DFT results

Crystal & Symmetry & System & Functional & Remark & Result \\
\hline
3C-silicon carbide & #216 & titanium dopant on a carbon site, charge +2, Ti relaxed off the site, like an interstitial beside a vacancy, no free-carrier scattering, 1e20 defects/cm³ & PBEsol (partly with r2SCAN force constants) + T-matrix and Boltzmann transport & the same calculation in r2SCAN missed its lab check on dopants that give free carriers; the defect's scattering is probably a little low; may not be converged in the phonon mesh; from a small supercell, whose images affect the defect strongly & lattice thermal conductivity κ_L at 200 K 246 W/(m K); lattice thermal conductivity κ_L at 400 K 133 W/(m K); lattice thermal conductivity κ_L at 600 K 96.0 W/(m K) \\
the gas-phase dissociative ionization e⁻ + SnFCl → SnF + Cl⁺ + 2 e⁻ & - & - & ωB97M-V//ωB97X-D3(BJ) & not checked against measurements & reaction threshold energy from thermochemistry at 0 K 17.02 eV \\
amorphous SiO2 with 4.1 OH per nm² & - & H2 adsorbed on a full inhibitor layer of HCOOH (bound by HCOOH + OH* → CHO2* + H2O; 4.1 per nm²), 1.45 nm² cell & transition-state theory on r2SCAN+rVV10 & this method missed its lab check on layers' densities and losses; one patch of a glass that a learned potential made; the slab has a lower form & log10(A_des / s⁻¹) for molecular desorption at 250 °C 12.7; log10(k_des/s⁻¹) for molecular desorption at 150 °C 12.9; log10(k_des/s⁻¹) for molecular desorption at 250 °C 12.9; log10(k_des/s⁻¹) for molecular desorption at 350 °C 12.8; log10(k_des/s⁻¹) for molecular desorption at 450 °C 12.8 \\
a-GaZnO (Ga:Zn = 2:1) & - & O atom (neighbours Ga at 1.78 Å (which has 4 O), Zn at 1.91 Å (4 O), Zn at 1.93 Å (4 O); 2.27 Å from the defect) at an O vacancy holding one H (charge +1; as H on metal; the missing O was bonded to 2 Ga and 1 Zn; nearest metals Ga at 1.8 Å, Zn at 2.0 Å, Ga at 2.5 Å, Zn at 3.1 Å and Ga at 3.3 Å) & LAK ΔSCF on r2SCAN geometries & not checked against measurements; a learned potential made the glass; without the cell's charged background, about 0.2 eV higher per unit of positive charge & O 1s chemical shift in binding energy, referenced to the average of all O sites in the defect-free film -0.32 eV \\
isolated Mo adatom on Re(0001) & - & - & r2SCAN+rVV10 & this method missed its lab check on metal adatoms & adatom adsorption energy, E_ads = E(slab+atom) − E(slab) − E(atom) -4.732 eV \\
InGaZnO4 (amorphous, bare surface) & - & surface In atom (bonded to 4 O, and to Cl of the adsorbate; 1.2 Å below the adsorbate-free surface's top heavy atom) beside intact adsorbed HfCl4, coverage 0.86 per nm² & HSE06 ΔSCF on r2SCAN+rVV10 geometries & its lab check passed, but had no case like this; one small patch, and a learned potential made the glass & In 3d5/2 core-level shift with respect to the substrate line 0.27 eV \\
gaseous Zn(SiMe3) & - & name: (trimethylsilyl)zinc & ωB97M-V without VV10//ωB97X-D3(BJ) & - & electric dipole moment 1.02 D \\
amorphous In2O3 & - & O atom (bonded to 4 In at 2.08 to 2.23 Å), defect-free, quenched sample 1 & LAK on r2SCAN geometries & such values missed their lab check; a learned potential made the glass & ¹⁷O NMR quadrupolar coupling parameter C_Q -2.65 MHz \\
Rh (rhodium metal) & #225 & free-standing 0.76 nm thick (100) film, 4 atomic layers, with 6.9 Cl atoms/nm² adsorbed in an ordered layer on the top face, 300 K, current along [011] & PBEsol on rescaled r2SCAN geometries & not checked against measurements & width-normalized ballistic conductance at ΔE_F = -0.2 eV 16.6 G₀/nm; width-normalized ballistic conductance at ΔE_F = -0.1 eV 14.7 G₀/nm; width-normalized ballistic conductance at ΔE_F = +0.1 eV 12.0 G₀/nm; width-normalized ballistic conductance at ΔE_F = +0.2 eV 10.9 G₀/nm \\
alpha-arsenic selenide & - & indium dopant on an arsenic site, on the 4e site with 3 Se neighbours at a mean 2.42 Å & DD-RSH-CAM & a further charge may be stable; a charge may not be stable; a lower state may be missing & lowest stable net charge -2 e \\
wet-etch step in which aqueous H3O⁺ hydrolyzes the Si-C bond of a Si(OH)3-CH2CH2SiH3 cluster representing SiC or SiCO & - & 3 further explicit waters, etchant at 1 mol/L, an alternative to the lowest path found, direct path with no adduct & ωB97M-V/SMD//B3LYP-D4 & this method missed its lab check; probably too high, as the hydronium must stay beside the bond & Δ‡G at 25 °C (greatest increase from the reactants or any preceding local minimum) 210.9 kJ/mol \\
single H2S molecule on a suspended graphene membrane with a nanopore left by one missing six-membered ring and 6 nitrogen atoms replacing the rim carbons & - & - & transition-state theory on r2SCAN+rVV10 & not checked against measurements; assumes that the spin changes freely; the molecule can also react with the sheet; rough, by a factor of ten or more; no tunnelling & log10(k/s⁻¹) for crossing the permeation barrier, per pore, from the gas at 1 bar and 25 °C -9.4; common logarithm of the kinetic prefactor in s⁻¹ for transmission through one opening from gas at 1 bar and 25 °C 3.9; log10(k/s⁻¹) for crossing the permeation barrier, per pore, from the gas at 1 bar and 400 °C -1.4; common logarithm of the kinetic prefactor in s⁻¹ for transmission through one opening from gas at 1 bar and 400 °C 4.6 \\
monoclinic (P21/c) Hf0.5Zr0.5O2 with Al on 9.38% of the cation sites and P on 9.38% of the cation sites & - & stress-free, one quasi-random Hf13Zr13Al3P3O64 cell & r2SCAN+rVV10 & - & mean Z* of Al 3.36 e; mean Z* of Hf 5.13 e; mean Z* of Zr 5.17 e; mean Z* of P 4.09 e; mean Z* of O -2.44 e \\
the gas-phase silylation GeH4 + Si2H6 → GeH3SiH3 + SiH4 & - & - & ωB97M-V//ωB97X-D3(BJ) & not checked against measurements & 298 K reaction enthalpy -16.0 kJ/mol; Gibbs free energy of reaction at 100 °C and 1 bar -17.9 kJ/mol; Gibbs free energy of reaction at 200 °C and 1 bar -18.4 kJ/mol; Gibbs free energy of reaction at 300 °C and 1 bar -18.9 kJ/mol; Gibbs free energy of reaction at 400 °C and 1 bar -19.4 kJ/mol \\
amorphous Si3N4 with 4.3 NH2 and 4.3 NH per nm² & - & MoO2Cl2 adsorbed on a full inhibitor layer of pinacolborane (bound by HBpin + H* → BC6H12O2* + H2; 1.7 per nm²), less one molecule per cell,, 1.16 nm² cell, gas at 10 Pa & transition-state theory on r2SCAN+rVV10 & not checked against measurements; one patch of a glass that a learned potential made; the slab has a lower form; with estimated vibrations & log10(equilibrium coverage) of the molecularly adsorbed species at 400 °C, as a fraction of sites and with reactions neglected -2.1 \\
Ni2Al3 & #164 & jump of one host Al atom into a neighboring Al vacancy, 2.73 Å jump with fractional vector 0.33, 0.67, -0.3, from the 2d Al site to an equivalent one & r2SCAN + a wind-force scattering model & this method missed its lab check; its sign is often wrong in transition metals & electron-wind parameter K = ρZ_wind for I ∥ jump vector, counted negative when the wind drives the atom along the electron flow -143 μΩ cm; electron-wind coefficient K = Z*_wind ρ for current along c (negative for a push along the electron flow) -192 μΩ cm; electron-wind coefficient K, wind effective charge times resistivity, for current perpendicular to c (negative for a force along the electron flow) -123 μΩ cm \\
am-Ga2O3 & - & O atom (neighbours Ga at 1.88 Å (which has 4 O), Ga at 1.88 Å (4 O), Ga at 1.96 Å (5 O)), defect-free, quenched sample 2, 1 eV broadening, energy scale calibrated to ZnO's measured peak & LAK with a full core hole on r2SCAN geometries & such values missed their lab check; a learned potential made the glass & onset energy of the oxygen K-edge NEXAFS spectrum at the 0.25 Mb level 533.05 eV; O K-edge XAS intensity-weighted average energy (IWAE, 528–548 eV) 538.77 eV; 1st peak energy in O K-XANES (of 2 peaks) 534.6 eV; O K-edge NEXAFS peak energy (2nd peak out of 2) 538.7 eV \\
amorphous In-Ga-Zn oxide (In:Ga:Zn = 2:3:1) & - & O atom (bonded to 3 In at 2.05 to 2.21 Å), defect-free, quenched sample 1 & LAK on r2SCAN geometries & such values missed their lab check; a learned potential made the glass & ¹⁷O NMR quadrupolar coupling parameter C_Q 4.93 MHz \\
HfSiO4 in non-crystalline form & - & reaction Hf-O + H2O → Hf-OH + H-O of one molecule with one Hf-O bond, at one 2.1 Å bond picked for a low transition state, with the attacked Hf bonded to 5 O, and the leaving O to 3 Hf at angles of 97° and 108° to the bond & r2SCAN on r2SCAN+rVV10 geometries & the same calculation in r2SCAN+rVV10 missed its lab check on reaction energies; a learned potential made the glass; the search is unsure in glasses with a metal; the attacked bond doesn't fully break & net reaction energy E_rxn (reference: molecule in vacuum and empty glass matrix, negative values favorable) -0.65 eV \\
Si (silicon) & #227 & cleavage through a sheet of S on Si sites in the (111) plane, 1.95 S per nm² or 1 per 4 primitive cells of the plane, neutral cell, cut between atomic planes 2.36 Å apart & r²SCAN & on a k-mesh that may miss the band edges & calculated band gap at a rigid opening of 0.25 Å 0.67 eV; calculated band gap at a rigid opening of 0.45 Å 0.54 eV; calculated band gap at a rigid opening of 0.54 Å 0.48 eV; calculated band gap at a rigid opening of 0.65 Å 0.40 eV; calculated band gap at a rigid opening of 0.9 Å 0.20 eV; calculated band gap at a rigid opening of 1.4 Å 0.00 eV \\
gas-phase ion-pair formation e⁻ + IrMe → Ir⁻ + CH3⁺ + e⁻ & - & - & r2SCAN-D4//ωB97X-D3(BJ) & not checked against measurements & reaction threshold energy from thermochemistry at 0 K 11.44 eV \\
bare Mo(110) surface & - & surface Mo atom (bonded to 10 Mo, and to O of the adsorbate; 0.1 Å above the adsorbate-free surface's top heavy atom; one of 2 alike) beside intact adsorbed tricarbonyl(2,3-dimethylbutadiene)ruthenium, coverage 0.89 per nm² & RPBE ΔSCF on r2SCAN+rVV10 geometries & its lab check passed, but had no case like this; at best metastable, as a reacted form is lower & binding energy of the Mo 3d5/2 photoemission line (zero at the Fermi level, calibrated using one measured line) 227.83 eV; Mo 3d5/2 core-level shift with respect to the substrate line -0.06 eV \\
gas-phase reaction TaF5(NH2Me) → TaF5 + MeNH2 & - & - & PBE0-D3(BJ) & - & r(Ta-N), leaving ligand, reactant geometry 2.311 Å; total WMBO to the leaving ligand 0.38; compliance-based force constant of the bond that breaks 127 N/m; atoms-in-molecules (AIM) charge on the leaving ligand in the reactant 0.15 e; D_e to unrelaxed fragments 185 kJ/mol \\
the gas-phase dissociation InF3(C2H4) → InF3 + C2H4 & - & - & B2GP-PLYP-D3(BJ)//ωB97X-D3(BJ) & not checked against measurements & bond dissociation energy (BDE) at 0 K 0.79 eV \\
WSi2 & I4/mmm & dissolved La, rich limits set by the pure elements or spontaneous vacancies, ignoring other compounds & RPBE on r2SCAN geometries & the same calculation in r2SCAN missed its lab check; may not be converged with the cell's size; this route is in doubt & activation energy for Si-vacancy-mediated diffusion at equilibrium under W-rich conditions, referenced to the most stable site 0.91 eV; activation energy for Si-vacancy-mediated diffusion at equilibrium under Si-rich conditions, referenced to the most stable site 2.17 eV \\
a-InGaO (In:Ga = 1:1) & - & O atom (of a hydroxyl; neighbours Ga at 1.91 Å (which has 5 O), Ga at 2.03 Å (5 O), In at 2.63 Å (7 O); H at 0.985 Å; 0.99 Å from the defect) at interstitial H (charge -1; as a hydroxyl; nearest metals Ga at 2.5 Å, Ga at 2.5 Å, Ga at 2.5 Å, In at 2.5 Å and Ga at 3.1 Å) & r²SCAN & such values missed their lab check; a learned potential made the glass; metals trap two of the electrons, and in HSE06 such forms are almost never as stable as charge +1; includes a lasting rearrangement of the glass & ¹⁷O NMR quadrupolar coupling parameter C_Q -4.98 MHz; η_Q 0.73 \\
NaCl-type Al0.75Sc0.25N with In substituting 4.17% of the cations & - & stress-free, one quasi-random Al34Sc12In2N48 cell & HSE06 on r2SCAN+rVV10 geometries & the same calculation in r2SCAN+rVV10 missed its lab check & relative energy with respect to the wurtzite phase 206.6 meV per formula unit \\
gas-phase dissociation Se(SiMe3) → Se + SiMe3 & - & - & ωB97M-V//ωB97X-D3(BJ) & not checked against measurements & bond dissociation energy (BDE) at 0 K 3.51 eV \\
wurtzite AlN with 50% Sc on the cation sublattice & - & (0001) film at -2% biaxial strain, one quasi-random Al24Sc24N48 cell, lowest unconstrained path found for polarization reversal in 48 formula units & HSE06 on r2SCAN+rVV10 geometries & - & calculated E_gap (at the transition state) 3.72 eV \\
aqueous-phase C3H4O3²⁻ & - & singlet; ligand, in any protonation state: L-lactate & ωB97M-V/SMD//B3LYP-D4 with no outer waters & - & E_HOMO -7.913 eV; lowest unoccupied MO energy (orbital may be spatially diffuse) 1.286 eV; ΔG_solv (implicit solvent) -985.1 kJ/mol; μ (center-of-mass origin) 6.40 D \\
Al2SiO5 in non-crystalline form & - & reaction Si-O + NH3 → Si-NH2 + H-O of one molecule with one Si-O bond, at one 1.57 Å bond picked for a low transition state, with the attacked Si bonded to 4 O, and the leaving O to 1 Si and 1 Al at an angle of 147° to the bond, in the product & r2SCAN+rVV10 & a learned potential made the glass; other bonds change too; the attacked bond doesn't fully break & distance between the attacked Si and the leaving O 1.71 Å; Si···N separation of the attacked centre and the guest molecule's N 1.95 Å; separation between the incoming molecule's N and the transferred H 2.73 Å; internuclear distance r from the migrating H to the leaving-group O 1.01 Å \\
anatase TiO2:Ba (1 Ba replacing Ti, 1 O vacancy, 16-formula-unit cell) & - & lowest arrangement found, stress-free, space group P1, the ideal anatase cell's axes a ≤ b & PBEsol on r2SCAN+rVV10 geometries & not checked against measurements; the anatase cell is partly reconstructed & mean Born effective charge Z*_aa of Ti 6.31 e; bb component of the Born effective charge tensor averaged over Ti sites 5.97 e; mean titanium Born dynamical charge along c 5.46 e; mean Born effective charge Z*_aa of Ba 3.25 e; bb component of the Born effective charge tensor averaged over Ba sites 2.86 e; mean barium Born dynamical charge along c 2.92 e \\